Ir₂Co₃Ag [P3m1], (112̄0) surface, 6.6 Å slab / GGA-PBEsol / surface energy 2.52 J/m2
YAl₃O₆ [C2/c], (1 0 0) surface, 9.6 Å slab / MACE-MPA-0+D3(BJ) (machine-learned potential) / surface energy 2.24 J/m2
YAlSi [P6̄2m], (101̄0) surface, 18.1 Å slab / GGA-PBEsol / surface energy 1.38 J/m2
Fe4ZnGa [C2/m], (100) surface, 14.0 Å film / r²SCAN / surface energy 2.33 J/m2
ScPtCu [I4mm], (1 0 0) surface, 8.4 Å slab / PET-OMat-S (machine-learned potential) / surface energy 1.64 J/m2
CaMgBi [I4/mmm], (100) surface, 6.8 Å film / GGA-PBEsol / surface energy 0.81 J/m2
Sr₃Au₄Cu₂ [C2/m], (0 0 1) surface, 8.4 Å slab / PET-OMat-S (machine-learned potential) / surface energy 0.49 J/m2
WRu₂Zn [Fm3̄m], (1 1 0) surface, 8.6 Å slab / HSE (remark: doubtful: it includes the strain energy of another functional's geometry) / surface energy 2.95 J/m2
Ti₂NbPd₈ [C2/m], (1 0 0) surface, 13.2 Å slab / GGA-PBEsol / surface energy 2.25 J/m2
SrAu2Ga2Sn [P-3m1], (11-20) surface, 9.0 Å film / PET-OMat-S (machine-learned potential) / surface energy 0.51 J/m2
Cd₅ZnO₆ [C2/m], (0 1 0) surface, 14.7 Å slab / HSE / surface energy 1.23 J/m2
MnGaSn [I4/mmm], (0 0 1) surface, 6.1 Å slab / HSE (remark: doubtful: it includes the strain energy of another functional's geometry) / surface energy 0.43 J/m2